Compound & Symmetry & Case & Theory & Work function Φ [eV] \\
\hline
hexagonal HfTi$_{2}$WC$_{4}$(10$\bar{1}$2) & No. 194 & - & r²SCAN & 4.42 \\
cubic NbIrSn(110) & No. 216 & - & r²SCAN & 4.45 \\
NbW2B & P42/n & (210) surface & r²SCAN & 3.80 \\
orthorhombic ScZrFe$_{2}$GeSi(001) & No. 51 & - & r²SCAN & 2.78 \\
orthorhombic Zr$_{2}$RhB$_{6}$(021) & No. 55 & - & r²SCAN & 4.04 \\
orthorhombic SrCa$_{2}$Be$_{2}$ZnSi$_{3}$(312) & No. 63 & - & LDA & 3.73 \\
NaY2S3 & P-3m1 & (0001) surface & r²SCAN & 1.08 \\
orthorhombic PdSn(111) & No. 62 & - & r²SCAN & 4.50 \\